Simulation summary

1. HgMn3Te4 in P1: DFT (PBEsol) m_e* 0.71 m_e
2. CoAs2O6 in P-31m: hybrid DFT (HSE06) (remark: not the ground state) theoretical band gap 4.13 eV
3. Zr4Al in I4/m: r²SCAN-L formation enthalpy -0.18 eV atom⁻¹
4. CsNaMoCl6 in P312, -1.2% biaxial strain in the (0001) plane: DFT (r2SCAN) cell volume per atom 33.8 A^3/atom